1. PtCu2Au [Pmmm]: r2SCAN meta-GGA calculated band gap with SOC 0.00 eV
2. Sm3Ni6Ga2 [Im-3m]: r2SCAN meta-GGA shear modulus 49.5 GPa, E-modulus 128 GPa, Poisson ratio 0.29, crystal density 8.81 g/cm^3, bulk modulus 103 GPa, universal anisotropy index (5G_V/GR + KV/KR − 6) 0.38
3. CoMn2FeN4 [I-4]: r2SCAN meta-GGA heat of formation -0.28 eV atom⁻¹
4. Ca2Mg2In2N [I41/amd]: r2SCAN meta-GGA mean atoms-in-molecules (AIM) charge on Ca 1.35 e, mean atoms-in-molecules (AIM) charge on Mg 1.47 e, mean atoms-in-molecules (AIM) charge on In -1.69 e, mean atoms-in-molecules (AIM) charge on N -2.27 e
5. PdPtIn2 [P4/mmm]: r2SCAN meta-GGA heat of formation -0.52 eV atom⁻¹
6. Sc2Cr2C3 [C2/m]: r2SCAN meta-GGA partial DOS of Sc 3d states at EF per eV and Sc atom 0.23, partial DOS of Cr 3d states at EF per eV and Cr atom 0.59, partial DOS of C 2p states at EF per eV and C atom 0.082
7. TaNiPd6 [I4/mmm]: r2SCAN meta-GGA shear modulus 78.5 GPa, E-modulus 208 GPa, Poisson ratio 0.33, crystal density 12.5 g/cm^3, bulk modulus 199 GPa, universal anisotropy index (5G_V/GR + KV/KR − 6) 0.49
8. LaY2MgCo [P4/mmm]: r2SCAN meta-GGA L* value 79, CIELAB red-green coordinate a* 1, yellowness (b*) 4, CIELAB chroma C* 4
9. Sn3AsSe2 [C2/c]: r2SCAN+rVV10 partial DOS of Sn 5s states at EF per eV and Sn atom 0.17, partial DOS of Sn 5p states at EF per eV and Sn atom 0.19, partial DOS of As 4s states at EF per eV and As atom 0.033, partial DOS of As 4p states at EF per eV and As atom 0.48, partial DOS of Se 4p states at EF per eV and Se atom 0.26
10. TbCo2In [Pmma]: r2SCAN meta-GGA plasma frequency ωp 2.63 eV, √⟨v_F²⟩ 2.94 ×10⁵ m/s, figure of merit ρ0λ 22.6 ×10⁻¹⁶ Ω m², ħω_p,min 1.54 eV, largest intraband plasma frequency 3.38 eV, best-axis ρλ 15.2 ×10⁻¹⁶ Ω m²
11. orthorhombic PbCl2: r2SCAN+rVV10 mean Bader atomic volume of lead 23.0 Å^3, mean Bader atomic volume of chlorine 27.2 Å^3
12. AgCoRhF6 [P312]: HSE06 hybrid DFT calculated bandgap 3.75 eV
13. BaNiP [Cmce]: r2SCAN meta-GGA absolute value of the nuclear quadrupole coupling constant of nickel 14.1 MHz, highest Ni NQR frequency 7.15 MHz, electric field gradient Vzz at P 2.48 ×10²¹ V/m², asymmetry parameter η of the P EFG tensor 0.63
14. SrY5In3 [P63/mcm]: r2SCAN meta-GGA mean atoms-in-molecules (AIM) charge on Sr 1.10 e, mean atoms-in-molecules (AIM) charge on Y 1.23 e, mean atoms-in-molecules (AIM) charge on In -2.41 e
15. Rb2PdI2Cl4 [I4/mmm]: r2SCAN+rVV10 electric field gradient Vzz at Rb 1.45 ×10²¹ V/m², asymmetry parameter η of the Rb EFG tensor 0.00, absolute value of the nuclear quadrupole coupling constant of rubidium 4.69 MHz, highest Rb NQR frequency 2.34 MHz, electric field gradient Vzz at I 120 ×10²¹ V/m², asymmetry parameter η of the I EFG tensor 0.00
16. Ir3Te4Se2 [C2/m]: r2SCAN meta-GGA plasma frequency ωp 1.80 eV, √⟨v_F²⟩ 4.02 ×10⁵ m/s, figure of merit ρ0λ 64.5 ×10⁻¹⁶ Ω m², ħω_p,min 1.04 eV, largest intraband plasma frequency 2.33 eV, best-axis ρλ 39.2 ×10⁻¹⁶ Ω m²